Simulation summary

With ωB97M-V//PBE0-D3(BJ), we obtain for the gas-phase reaction ZnCpCl → ZnCl + Cp (remark: not checked against measurements; unsure, as CCSD(T) disagrees) a bond dissociation enthalpy at 298 K of 285.0 kJ/mol, a Gibbs energy of reaction at 298 K and 1 bar of 230 kJ/mol, a Gibbs energy of reaction at 500 K and 1 bar of 192 kJ/mol and a Gibbs energy of reaction at 700 K and 1 bar of 154 kJ/mol.

Calculations on the gas-phase reaction W(CO)5(NMe3) → W(CO)4(NMe3) + CO with r2SCAN-D4//PBE0-D3(BJ) (remark: this method missed its lab check) yield a bond dissociation enthalpy at 298 K of 183.7 kJ/mol.

With ωB97M(2)//PBE0-D3(BJ), we obtain for the gas-phase reaction WCl5 → WCl4 + Cl (remark: spin-orbit coupling is treated only roughly) a bond dissociation enthalpy at 298 K of 270.4 kJ/mol.

With ωB97M(2)//PBE0-D3(BJ), we obtain for the gas-phase reaction AlH2I → AlH2 + I (remark: not checked against measurements) a bond dissociation enthalpy at 298 K of 354.8 kJ/mol.

Calculations on the gas-phase reaction W(CO)5(PF3) → W(CO)5 + PF3 with CCSD(T)//PBE0-D3(BJ) yield a bond dissociation enthalpy at 298 K of 182.6 kJ/mol.

Calculations on the gas-phase reaction NbMeCl4 → NbCl4 + Me with ωB97M(2)//PBE0-D3(BJ) (remark: not checked against measurements) yield a bond dissociation enthalpy at 298 K of 167.9 kJ/mol.

With r2SCAN-D4//PBE0-D3(BJ), we obtain for the gas-phase reaction BCl2(dmp) → BCl2 + dmp (dmp: 3-dimethylaminopropyl) (remark: not checked against measurements) a bond dissociation enthalpy at 298 K of 484.1 kJ/mol.

Calculations on the gas-phase reaction ReCl4 → ReCl3 + Cl with ωB97M(2)//PBE0-D3(BJ) (remark: a ground state's spin is unsure) yield a bond dissociation enthalpy at 298 K of 315.7 kJ/mol.

With CCSD(T)//PBE0-D3(BJ), we obtain for the gas-phase reaction GaF3(OMe2) → GaF3 + Me2O a bond dissociation enthalpy at 298 K of 130.5 kJ/mol.

With ωB97M-V//PBE0-D3(BJ), we obtain for the gas-phase reaction SiH3(tBu) → SiH3 + tBu a bond dissociation enthalpy at 298 K of 334.0 kJ/mol, a Gibbs energy of reaction at 298 K and 1 bar of 278 kJ/mol, a Gibbs energy of reaction at 500 K and 1 bar of 240 kJ/mol and a Gibbs energy of reaction at 700 K and 1 bar of 203 kJ/mol.

Calculations on the gas-phase reaction Mo(C2H4)(CO)5 → Mo(CO)5 + C2H4 with ωB97M-V//PBE0-D3(BJ) (remark: this method missed its lab check) yield a bond dissociation enthalpy at 298 K of 118.2 kJ/mol, a Gibbs energy of reaction at 298 K and 1 bar of 71 kJ/mol, a Gibbs energy of reaction at 500 K and 1 bar of 39 kJ/mol and a Gibbs energy of reaction at 700 K and 1 bar of 7 kJ/mol.

Calculations on the gas-phase reaction SnCl3(OSiH3) → SnCl3 + OSiH3 with ωB97M(2)//PBE0-D3(BJ) (remark: not checked against measurements) yield a bond dissociation enthalpy at 298 K of 382.6 kJ/mol.

Calculations on the gas-phase reaction PdMe2(tmeda) → PdMe(tmeda) + Me (tmeda: tetramethylethylenediamine) with CCSD(T)//PBE0-D3(BJ) (remark: not checked against measurements) yield a bond dissociation enthalpy at 298 K of 271.0 kJ/mol.

With r2SCAN-D4//PBE0-D3(BJ), we obtain for the gas-phase reaction Ti(NMe2)3(OH) → Ti(NMe2)3 + OH (remark: not checked against measurements) a bond dissociation enthalpy at 298 K of 489.7 kJ/mol.

Calculations on the gas-phase reaction WF5Cl → WF5 + Cl with CCSD(T)//PBE0-D3(BJ) yield a bond dissociation enthalpy at 298 K of 314.4 kJ/mol.

Calculations on the gas-phase reaction WCl(NMe2)5 → W(NMe2)5 + Cl with PBE0-D3(BJ) (remark: the functionals disagree widely) yield a bond dissociation enthalpy at 298 K of 342.0 kJ/mol and a reaction entropy at 298 K and 1 bar of 138 J/(mol K).

Calculations on the gas-phase reaction Y(OMe)3 → Y(OMe)2 + OMe with CCSD(T)//PBE0-D3(BJ) (remark: not checked against measurements) yield a bond dissociation enthalpy at 298 K of 462.6 kJ/mol.

Calculations on the gas-phase reaction Ir(MeCp)(C2H4)2 → Ir(C2H4)2 + MeCp with CCSD(T)//PBE0-D3(BJ) (remark: not checked against measurements) yield a bond dissociation enthalpy at 298 K of 369.3 kJ/mol.

Calculations on the gas-phase reaction TaFCl4 → TaCl4 + F with r2SCAN-D4//PBE0-D3(BJ) yield a bond dissociation enthalpy at 298 K of 528.9 kJ/mol.

Calculations on the gas-phase reaction SiCl3(NEt2) → SiCl2(NEt2) + Cl with CCSD(T)//PBE0-D3(BJ) yield a bond dissociation enthalpy at 298 K of 458.6 kJ/mol.

Calculations on the gas-phase reaction Ag(hfac)(CNMe) → Ag(hfac) + CNMe (CNMe: methyl isocyanide, hfac: hexafluoroacetylacetonato) with r2SCAN-D4//PBE0-D3(BJ) (remark: not checked against measurements) yield a bond dissociation enthalpy at 298 K of 168.3 kJ/mol.

With ωB97M-V//PBE0-D3(BJ), we obtain for the gas-phase reaction SiH3(NCO) → SiH3 + NCO (remark: not checked against measurements) a bond dissociation enthalpy at 298 K of 485.8 kJ/mol, a Gibbs energy of reaction at 298 K and 1 bar of 443 kJ/mol, a Gibbs energy of reaction at 500 K and 1 bar of 411 kJ/mol and a Gibbs energy of reaction at 700 K and 1 bar of 379 kJ/mol.

With ωB97M-V//PBE0-D3(BJ), we obtain for the gas-phase reaction In(iPr)3 → In(iPr)2 + iPr (remark: not checked against measurements) a bond dissociation enthalpy at 298 K of 219.3 kJ/mol, a Gibbs energy of reaction at 298 K and 1 bar of 165 kJ/mol, a Gibbs energy of reaction at 500 K and 1 bar of 126 kJ/mol and a Gibbs energy of reaction at 700 K and 1 bar of 88 kJ/mol.

Calculations on the gas-phase reaction ZrCl2(NMe2)2 → ZrCl(NMe2)2 + Cl with CCSD(T)//PBE0-D3(BJ) (remark: not checked against measurements) yield a bond dissociation enthalpy at 298 K of 500.7 kJ/mol.

With CCSD(T)//PBE0-D3(BJ), we obtain for the gas-phase reaction Sn(OMe)4 → Sn(OMe)3 + OMe (remark: not checked against measurements) a bond dissociation enthalpy at 298 K of 315.8 kJ/mol.

With ωB97M-V//PBE0-D3(BJ), we obtain for the gas-phase reaction MgCp2(thf) → MgCp2 + THF (thf: tetrahydrofuran) (remark: not checked against measurements) a bond dissociation enthalpy at 298 K of 33.4 kJ/mol, a Gibbs energy of reaction at 298 K and 1 bar of -11 kJ/mol, a Gibbs energy of reaction at 500 K and 1 bar of -44 kJ/mol and a Gibbs energy of reaction at 700 K and 1 bar of -77 kJ/mol.

With ωB97M(2)//PBE0-D3(BJ), we obtain for the gas-phase reaction TaO(NEtMe)3 → TaO(NEtMe)2 + NEtMe (remark: not checked against measurements) a bond dissociation enthalpy at 298 K of 388.1 kJ/mol.

Calculations on the gas-phase reaction Ti(NMe2)3(OtBu) → Ti(NMe2)3 + OtBu with CCSD(T)//PBE0-D3(BJ) (remark: not checked against measurements) yield a bond dissociation enthalpy at 298 K of 472.4 kJ/mol.

Calculations on the gas-phase reaction Zr(MeCp)(OiPr)3 → Zr(MeCp)(OiPr)2 + OiPr with ωB97M(2)//PBE0-D3(BJ) (remark: not checked against measurements) yield a bond dissociation enthalpy at 298 K of 457.4 kJ/mol.

Calculations on the gas-phase reaction GaMe3(PMe3) → GaMe3 + PMe3 with CCSD(T)//PBE0-D3(BJ) yield a bond dissociation enthalpy at 298 K of 72.6 kJ/mol.

With r2SCAN-D4//PBE0-D3(BJ), we obtain for the gas-phase reaction Sr(OH)2 → Sr(OH) + OH (remark: not checked against measurements) a bond dissociation enthalpy at 298 K of 425.5 kJ/mol.

Calculations on the gas-phase reaction AgCl(vtms) → AgCl + SiMe3(vinyl) (vtms: vinyltrimethylsilane) with ωB97M(2)//PBE0-D3(BJ) (remark: not checked against measurements) yield a bond dissociation enthalpy at 298 K of 132.7 kJ/mol.